Simulation summary

- tetragonal CaZrO2I2 (P4mm, No. 99), at p = 2 GPa: MACE-MPA-0+D3(BJ) (machine-learned potential) cell volume per atom 21 Å3/atom